First-principles data

| Formula | Space group | System | Theory | Remark | Seebeck coefficient at 300 K (doping 1e+18 per cm³) [μV/K] | Seebeck coefficient at 300 K (doping 1e+19 per cm³) [μV/K] | Seebeck coefficient at 300 K (doping 1e+20 per cm³) [μV/K] | Seebeck coefficient at 300 K (doping 1e+21 per cm³) [μV/K] |
|---|---|---|---|---|---|---|---|---|
| TbSb | Fm-3m | electrons | r2SCAN + spin-orbit coupling | The undoped crystal's own electrons and holes change the coefficient by 10 μV/K or more up to 10²⁰ per cm³ at 300 K, up to 10²¹ at 600 K and up to 10²¹ at 900 K, and the second set's often at heavier doping and lower temperature too. Those values hang on the overlap, and on giving electrons and holes the same relaxation time. r2SCAN can close a real gap. In the DFT code and without spin-orbit coupling, HSE06 gives these bands no gap | -7 | -7 | -7 | -10 |